Simulation summary

We ran r2SCAN meta-GGA on a neutral Ti vacancy (site 3 of 3) in NbTi5O12 (space group C2/m) (36-atom cell) and found that its mean outward NN displacement Δr around the defect is 0.152 Å and its maximum atomic displacement in the host lattice is 0.201 Å.
We ran r2SCAN meta-GGA on a neutral Ni vacancy (next to 2 Fe, 6 Ni and 4 Pt) in FePt4Ni3 (space group P4mm) (32-atom cell) and found that its mean outward NN displacement Δr around the defect is -0.025 Å and its maximum atomic displacement in the host lattice is 0.128 Å.
We ran r2SCAN meta-GGA on a neutral Sb vacancy (next to 2 Al and 2 In) in InAlAsSb (space group Pm) (24-atom cell) and found that its mean outward NN displacement Δr around the defect is -0.135 Å and its maximum atomic displacement in the host lattice is 0.832 Å.
We ran r2SCAN meta-GGA on the neutral V_Fr defect in Fr2HgF6 (space group Fm-3m, cubic) (36-atom cell) and found that its mean outward NN displacement Δr around the defect is 0.123 Å and its maximum atomic displacement in the host lattice is 0.132 Å.
We ran r2SCAN meta-GGA on a neutral Ti-on-Nb antisite in TiNb2Zn6 (space group P6/mmm) (27-atom cell) and found that its mean outward NN displacement Δr around the defect is -0.003 Å and its maximum atomic displacement in the host lattice is 0.019 Å.
When the neutral V_Pd defect (site 1 of 5) in Pd12In3Sb (space group P4/mmm, tetragonal) (32-atom cell) is calculated with r2SCAN meta-GGA, the mean outward NN displacement Δr around the defect is -0.029 Å and the maximum atomic displacement in the host lattice is 0.049 Å.
We ran r2SCAN+D3(BJ) on the neutral V_Br defect (3-fold site) in RbTaSBr4 (space group C2, monoclinic) (28-atom cell) and found that its mean outward NN displacement Δr around the defect is 0.197 Å and its maximum atomic displacement in the host lattice is 0.466 Å.
We ran r2SCAN+D3(BJ) on the neutral Vac_H defect in VTe2H (space group R3m, rhombohedral) (28-atom cell) and found that its mean outward NN displacement Δr around the defect is 0.154 Å and its maximum atomic displacement in the host lattice is 0.154 Å.
When the neutral V_Rh defect (site 4 of 4) in Ti2IrRh9 (space group P4/mmm, tetragonal) (48-atom cell) is calculated with r2SCAN meta-GGA, the mean outward NN displacement Δr around the defect is -0.029 Å and the maximum atomic displacement in the host lattice is 0.063 Å.
We ran r2SCAN meta-GGA on the neutral V_Ba defect in BaAg2InSe4 (space group I-42m, tetragonal) (32-atom cell) and found that its mean outward NN displacement Δr around the defect is 0.011 Å and its maximum atomic displacement in the host lattice is 0.119 Å.
When the neutral Ba_Mg defect in BaMg2AuZn (space group I4mm, tetragonal) (25-atom cell) is calculated with r2SCAN meta-GGA, the mean outward NN displacement Δr around the defect is 0.224 Å and the maximum atomic displacement in the host lattice is 0.267 Å.
When the neutral V_Rh defect (10-fold site) in CuRh2Sn2 (space group Pmma, orthorhombic) (30-atom cell) is calculated with r2SCAN meta-GGA, the mean outward NN displacement Δr around the defect is -0.044 Å and the maximum atomic displacement in the host lattice is 0.116 Å.